* wurtzite GaN [P63mc], Mn on Ga's site next to a vacancy of N, net spin 4 μB at charge +3 and 3 μB at charge +2: HISS (remark: a lower electronic state was found; such values missed their lab check) emission width at 0 K (electron capture at charge +3) 0.37 eV
* MoI4* + Al* → MoI3* + AlI* on Mo(110) (14.3 Al/nm² precoverage), 1.12 nm² cell: harmonic transition-state theory on RPBE//rev-vdW-DF2 (remark: may be too fast, as any rise to the separated fragments isn't counted) log10 of the forward rate constant in s⁻¹ (200 °C, per site at unit coverages) 6.9, log10 of the forward rate constant in s⁻¹ (300 °C, per site at unit coverages) 7.9, log10 of the forward rate constant in s⁻¹ (400 °C, per site at unit coverages) 8.6
* Re_3/β-Si3N4(10-10), NH2 density 4.5 nm⁻², NH density 4.5 nm⁻², lowest flat-lying form: r2SCAN+rVV10 (remark: may include a change of the surface itself; the flat form isn't level) shortest Re-Re distance within the cluster 2.18 Å, shortest distance to a surface N atom 2.24 Å, net Bader charge on the cluster 0.00 e, net Hirshfeld spin moment on the cluster 2.7 μB, adhesion energy against the free cluster frozen in this shape (positive if bound) 3.88 eV
* diffusion of the interstitial F along the Σ5 (310)[001] symmetric tilt grain boundary in θ-CuAl2: r²SCAN (remark: not checked against measurements) segregation energy from the same defect in bulk CuAl2 (negative if bound) -0.10 eV
* m-HfO2, Ca_{Hf}–W_{Hf} pair, in its lowest form at each charge: HSE (remark: the supercell may bias an open shell's anisotropy; not checked against measurements) slope of the formation energy with tensile biaxial strain in the (001) plane (charge -2, Fermi level at the valence band top) -166 meV/%, slope of the formation energy with tensile strain under uniaxial stress along [100] (charge -2, Fermi level at the valence band top) -117 meV/%
* glassy GeSe2, one HCl molecule, at one cell's bottleneck, in a ring of 10 Ge and 10 Se atoms, centred 2.49 Å from the nearest atom of the undisturbed glass, closest contact H to Se 2.03 Å, at the transition state: r2SCAN+rVV10 (remark: a learned potential made the glass) Bader charge of the molecule -0.10 e, bond length in the molecule 1.348 Å, largest displacement of an atom of the glass 0.60 Å, strain energy of the glass 0.40 eV
* P on Se's site beside P on Se's site in the same plane in free-standing monolayer 2H-WSe2: r2SCAN+rVV10 most stable charge with Fermi level in mid gap -1 e
* the product complex of the gas-phase abstraction Ga(CH3)3 + NH2 → Ga(CH2)(CH3)2 + NH3, doublet: r2SCAN-D4//ωB97X-D3(BJ) (remark: not checked against measurements) enthalpy at 298 K relative to the separated reactants -101.9 kJ/mol
* Mg-Ti co-doped wurtzite GaN with 16.7% Mg and 16.7% Ti on the cation sites, (0001) film at +2% biaxial strain, one quasi-random Ga32Mg8Ti8N48 cell, uniform polarization reversal through the layered hexagonal structure: r2SCAN+rVV10 volume per cation site (at the transition state) 21.87 Å³, c/a ratio (at the transition state) 1.414, calculated band gap (at the transition state) 1.22 eV
* a-In–Ga–Zn–O with cation ratio In:Ga:Zn = 2:3:1, O atom (bonded to 2 In and 1 Ga; 2.56 Å from the defect) at an O vacancy holding one H (charge +1; as H on metal; the missing O was bonded to 2 In, 1 Ga and 1 Zn; nearest metals Ga at 2.1 Å, In at 2.2 Å, Zn at 2.3 Å, In at 2.9 Å and Ga at 3.5 Å): LAK on r2SCAN geometries (remark: such values missed their lab check; a learned potential made the glass) quadrupole coupling C_Q of ¹⁷O -2.83 MHz
* bare Ge(100) in the p(2×2) buckled-dimer reconstruction, N atom (in H3N2; bonded to H and N, and to Ge of the surface) of the adsorbed product of the step N2H4 → NHNH2* + H* (N2H4 dissociates at a bond to H), coverage 0.78 per nm²: r2SCAN+rVV10 (remark: the product may have lower forms) bond length N-H 1.02 Å, bond length N-N 1.45 Å, bond length N-Ge (to the surface) 1.94 Å, height above the adsorbate-free surface's top heavy atom 1.2 Å
* otherwise H-covered Si(110), reaction Ge2H5* + H* → GeH2* + GeH4(g) (elimination from an adsorbed fragment; the group's GeH3 leaves with the other site's H, and its Ge atom bonds to that site) at two bonded surface atoms (Ge-Ge2H5 and Ge-H), 1.25 nm² cell: transition-state theory on rev-vdW-DF2//r2SCAN+rVV10 (remark: not checked against measurements; the saddle may be that of another motion; this method's largest rise lies between other states) log10 of the rate constant of crossing the barrier in s⁻¹ (400 °C) 0.2, log10 of the rate constant of crossing the barrier in s⁻¹ (600 °C) 3.5, log10 of the rate constant of crossing the barrier in s⁻¹ (800 °C) 5.6, log10 of the rate constant of crossing the barrier in s⁻¹ (1000 °C) 7.0